| formula | case | functional | remark | result |
|---|---|---|---|---|
| one adsorbed Ir atom at a B-type step (triangular microfacet) of Ir(111) with an alternating Ir–Al step edge | - | transition-state theory on RPBE with r2SCAN+rVV10's prefactor | the same calculation in r2SCAN+rVV10 missed its lab check on barriers; the adatom is metastable, as it's lower once it enters or rearranges the surface; the added element's arrangement is assumed | k_hop,down per path (T = 25 °C) 2.4 s⁻¹; k_hop,down per path (T = 100 °C) 610 s⁻¹; k_hop,down per path (T = 250 °C) 330000 s⁻¹; k_hop,down per path (T = 400 °C) 1.1e+07 s⁻¹ |
| InGaZnO4 in the amorphous phase | O atom (bonded to 1 In, 1 Ga and 2 Zn; 3.38 Å from the defect) at an O vacancy (charge 0; the missing O was bonded to 2 Ga and 1 Zn; nearest metals In at 2.1 Å, Zn at 2.1 Å, Ga at 2.2 Å, Ga at 2.9 Å and In at 3.2 Å) | HSE06 on r2SCAN geometries | such values missed their lab check; a learned potential made the glass | ¹⁷O NMR quadrupolar coupling parameter C_Q -2.47 MHz |
| amorphous SiO2 with 4.1 OH per nm² | surface O atom (bonded to Si, and to Zr of the adsorbate; accepting an H bond from O; 0.6 Å below the adsorbate-free surface's top heavy atom; one of 2 alike) beside the adsorbed product of the step O-H* + O-Zr(C5H5)(NMe2)2* → (O)2Zr(C5H5)(NMe2)* + HNMe2 (earlier: ZrCp(NMe2)3 binds at O-H and loses NMe2 as HNMe2), coverage 0.69 per nm² | r2SCAN on r2SCAN+rVV10 geometries | one small patch, and a learned potential made the glass; the surface is metastable, as it has a lower form; the product may have lower forms | Bader effective charge of oxygen in the ground state -1.48 e; final-state Bader charge of O, including the core-hole charge -0.85 e; spread of the O 1s initial-state shifts across like atoms (highest minus lowest) 0.09 eV |
| gas-phase reaction AlH2(CH3) → AlH(CH2) + H2 | - | CCSD(T)//PBE0-D3(BJ) | the same calculation in ωB97M-V missed its lab check on main-group barriers | ΔH‡_298 (single step) 286.9 kJ/mol |
| solution-phase reaction Br2 + GaCl2(AsH2)(H2O) → AsH2Br + GaBrCl2(H2O) (solvent: water) | undissociated species, c = 1 mol/L, pure H2O as implicit solvent only | LC-ωPBE-D3(BJ)/SMD//B3LYP-D4 | checked against only a few measurements | Gibbs free energy change for the reaction at 25 °C -206.9 kJ/mol |
| beta-Ga2O3 (C2/m) containing 1.6×10²¹ hydrogen atoms per cubic centimeter in place of 2.78% of its oxygen atoms | ordered neutral dopants, 3 Ga neighbors (1 tetrahedral), undoped-host lattice (r2SCAN), site sym. m, w/o SOC | LAK on r2SCAN geometries | the same calculation in HSE06 missed its lab check; another form is close in energy, and other methods may prefer it; the Fermi level is uncertain | height of the Fermi level above the valence band top 4.499 eV; blue shift of the absorption edge 1.267 eV |
| a-In-Ga-Zn-O (In:Ga:Zn = 2:1:1) containing an F_i defect | site average, EF at the conduction-band edge, referenced to ½F2 | DD-PBE0 | a learned potential made the glass; not checked against measurements | formation energy in charge state -1 -3.34 eV |
| gaseous CoCl2 | - | ωB97X-D3(BJ) | - | net dipole moment 0.00 D |